First-principles data

r2SCAN+rVV10 gives layered hexagonal (held flat) AlN with Sc on 25% of the cation sites (clamped to the wurtzite phase's (0001) plane at -3% biaxial strain, one quasi-random Al36Sc12N48 cell) an ECN(Al) of 3.1, an average bond distance of Al to its bonded neighbors of 1.771 Å, an ECN(Sc) of 3.9, an average bond distance of Sc to its bonded neighbors of 1.982 Å, an ECN(N) of 3.1 and an average bond distance of N to its bonded neighbors of 1.803 Å. rev-vdW-DF2 predicts that the reaction HCHO* → HCO* + H* on Al-terminated γ-TiAl(110) has a C-H separation at the saddle point for the dissociating bond of 1.55 Å, an absolute value of the transition-state imaginary frequency, frozen slab of 1039 cm⁻¹, a net Bader charge of the adsorbate at the transition state of -2.00 e and a ZPE correction to the forward barrier of -0.18 eV. r²SCAN predicts that polar orthorhombic (Pca21) Hf0.5Zr0.5O2 with Ti on 6.25% of the cation sites ((001) film at -3% biaxial strain, one quasi-random Hf15Zr15Ti2O64 cell, single domain, axis 1 the long one and 3 along the polarization as counted from fluorite) (remark: not checked against measurements) has a stiffness coefficient C11 of 474 GPa, a stiffness coefficient C22 of 404 GPa, a stiffness coefficient C33 of 429 GPa, a stiffness coefficient C23 of 162 GPa, a stiffness coefficient C13 of 142 GPa and a stiffness coefficient C12 of 212 GPa. ωB97M-V//ωB97X-D3(BJ) gives gas-phase W(CO)3(PH3)⁺ production via e⁻ + W(CO)4(PH3) → W(CO)3(PH3)⁺ + CO + 2e⁻ (remark: not checked against measurements; far from the other functionals) a thermodynamic threshold energy at 0 K of 9.08 eV.